First-principles data

Calculations on SrMn6O12 in C2/m with r²SCAN+U shifted to the HSE06 gap yield a zero-frequency electronic refractive index of 2.59, a high-frequency relative permittivity of 6.70, a real part of the complex refractive index at 589 nm of 3.11, a long-wavelength refractive-index anisotropy of 0.236, a birefringence value (Δn) at λ = 589 nm of 0.772 and a lowest photon energy with direct absorption coefficient α_dir ≥ 1 μm⁻¹ of 1.72 eV.
Calculations on half-Heusler TaCoSn with r2SCAN yield a shortest Co–Sn bond length of 2.56 Å and a shortest Ta–Co bond length of 2.56 Å.
Calculations on SrZnF₅ in No. 15 with r2SCAN yield a mean atomic volume of 15.8 Å3/atom.
With r²SCAN+U+rVV10, we obtain for Mn3GeCl8 in R-3m a theoretical aV (lowest direct gap) of 2.08 eV, a slope of ln(magnetic moment) vs. ln(volume) of 0.01 and a K of 20.5 GPa.
With r2SCAN, we obtain for Tl2MgO4 in Imma a theoretical band gap of 0.16 eV.
With r²SCAN+rVV10 shifted to the HSE06 gap, we obtain for LiCa2LaSe4 in P2/m a principal refractive index at 589 nm (44° from a) of 2.49, a real part of the refractive index for E ∥ b at 589 nm of 2.51 and a refractive index at 589 nm at 25° to the c axis of 2.56.
With r²SCAN+rVV10, we obtain for C6H9N3OS in P21/c a formation energy of -0.17 eV/atom.
Calculations on BaVMoO₆ in No. 5 with r²SCAN+U shifted to the HSE06 gap yield a theoretical E_onset − Eg of 0.14 eV, a lowest photon energy with direct absorption coefficient α_dir ≥ 10 μm⁻¹ of 2.68 eV, a direct optical absorption coefficient α at λ = 589 nm of 0.00 per μm and an ideal solar conversion efficiency of a 0.5 micron thick PV cell without phonon-assisted absorption of 9.0 %.
With HSE06, we obtain for AgMn₃Cl₈ in No. 12 a theoretical minimum direct band gap of 0.70 eV.
With r2SCAN, we obtain for TaCoNi₂ in No. 59 a principal EFG component Vzz at the Ta site of 6.67 ×10²¹ V/m², an EFG asymmetry parameter η at the Ta site of 0.43, a magnitude of the Ta quadrupole coupling constant of 511 MHz, a Ta NQR frequency ν_NQR (highest line) of 107 MHz, a principal EFG component Vzz at the Co site of 2.48 ×10²¹ V/m² and an EFG asymmetry parameter η at the Co site of 0.17.
With r²SCAN+rVV10, we obtain for N4I in Pna21 a nitrogen 2p density of states at the Fermi energy per eV per nitrogen atom of 0.00 and an iodine 5p density of states at the Fermi energy per eV per iodine atom of 0.23.
With r2SCAN, we obtain for Y₂Pd₃AgAl₄ in No. 115 a shortest Pd–Al bond length of 2.44 Å, a shortest Ag–Al bond length of 2.55 Å and a shortest Y–Pd bond length of 3.20 Å.
Calculations on 1T-VCl₂ with r²SCAN+U+rVV10 yield a V 3d orbital occupancy per atom of 3.7, a centre of gravity of the occupied V 3d states with respect to the top of the valence band of -1.02 eV, a Cl 3p orbital occupancy per atom of 5.5 and a centre of gravity of the occupied Cl 3p states with respect to the top of the valence band of -4.04 eV.
Calculations on elpasolite Rb2NaAlF6 in Fm-3m with HSE06 yield a theoretical band gap of 9.46 eV.
With r2SCAN, we obtain for YScCu₂ in No. 123 an average net Bader charge per Y atom of 1.50 e, an average net Bader charge per Sc atom of 1.48 e and an average net Bader charge per Cu atom of -1.49 e.
Calculations on SrAu₁₁Zn in No. 12 with r2SCAN yield an ε2^inter(0.5 eV) of 84, an ε2^inter(0.75 eV) of 50, an ε2^inter(1 eV) of 38, an ε2^inter(1.25 eV) of 32, an ε2^inter(1.5 eV) of 20 and an ε2^inter(2 eV) of 9.8.
With r2SCAN, we obtain for Hf₃Zr₃CuSb₂ in No. 189 an average net Bader charge per Hf atom of 0.81 e, an average net Bader charge per Zr atom of 1.06 e, an average net Bader charge per Cu atom of -1.89 e and an average net Bader charge per Sb atom of -1.86 e.
Calculations on RbInGa₂Br₈ in No. 147 with r²SCAN+rVV10 yield a shortest Ga–Br bond length of 2.33 Å, a shortest In–Br bond length of 3.25 Å and a shortest Rb–Br bond length of 3.88 Å.
Calculations on MgAs₂S₄ in No. 12 with r²SCAN+rVV10 yield a mean atomic volume of 21.6 Å3/atom.
With HSE06, we obtain for CaCrF₅ in No. 71 a theoretical band gap of 5.30 eV.
Calculations on TiNbRh₂ in No. 123 with r2SCAN yield a principal EFG component Vzz at the Ti site of 1.05 ×10²¹ V/m², an EFG asymmetry parameter η at the Ti site of 0.00, a magnitude of the Ti quadrupole coupling constant of 6.29 MHz, a Ti NQR frequency ν_NQR (highest line) of 1.35 MHz, a principal EFG component Vzz at the Nb site of -2.19 ×10²¹ V/m² and an EFG asymmetry parameter η at the Nb site of 0.00.
With r²SCAN+U, we obtain for Cs₂KNiF₆ in No. 139 a theoretical band gap of 1.15 eV.
Calculations on RhIr₃ in No. 139 with r2SCAN yield a resistivity × MFP, worst axis of 4.97 ×10⁻¹⁶ Ω m².
Calculations on Ca2Os2I in P63/mmc with r²SCAN+rVV10 yield an Os 5d orbital occupancy per atom of 7.1, an occupied Os 5d band center relative to the Fermi level of -3.28 eV, an I 5p orbital occupancy per atom of 5.7 and an occupied I 5p band center relative to the Fermi level of -4.91 eV.
With HSE06, we obtain for NaUO3 in R3c a theoretical minimum direct band gap of 3.81 eV.
With r2SCAN, we obtain for CaCuZnGa₂ in No. 119 a N(EF) of 0.39 per eV per atom.
Calculations on LaAgMgFeO₆ in No. 7 with r²SCAN+U yield a CBM effective mass of 1.80 mₑ.
With r2SCAN, we obtain for CuPt₂Se₄ in No. 10 a Bader volume averaged over Cu sites of 15.8 Å³, a Bader volume averaged over Pt sites of 18.2 Å³ and a Bader volume averaged over Se sites of 23.2 Å³.
With r2SCAN, we obtain for Zr₂Ni₂Sn in No. 65 an ε2^inter(3 eV) of 18 and an ε2^inter(5 eV) of 10.
Calculations on CsCuAm₂S₄ in No. 63 with r²SCAN+rVV10 yield a theoretical fundamental gap including spin–orbit effects of 0.00 eV.
With r2SCAN, we obtain for La₂Rh₄AuGe₃ in No. 115 an Au 5d orbital occupancy per atom of 9.6, an occupied Au 5d band center relative to the Fermi level of -4.93 eV, a Ge 4s orbital occupancy per atom of 1.4, an occupied Ge 4s band center relative to the Fermi level of -9.18 eV, a Ge 4p orbital occupancy per atom of 2.7 and an occupied Ge 4p band center relative to the Fermi level of -3.49 eV.
With r²SCAN+rVV10, we obtain for C₁₅H₁₃N₅O in No. 2 a shortest C–H bond length of 1.07 Å, a nearest-neighbour C–C distance of 1.20 Å, a shortest C–O bond length of 1.22 Å and a shortest C–N bond length of 1.29 Å.